DFT results

crystal & system & method & smallest bonded Cu–Cu distance [Å] & maximum Cu–Cu bond length [Å] & copper–sulfur bond distance to the adsorbate [Å] \\
\hline
uncovered (111) face of copper & surface Cu atom (bonded to 9 Cu, and to S of the adsorbate; 0.1 Å above the adsorbate-free surface's top heavy atom; one of 3 alike) beside intact adsorbed SH, coverage 1.14 per nm² & r²SCAN+rVV10 & 2.49 & 2.61 & 2.27 \\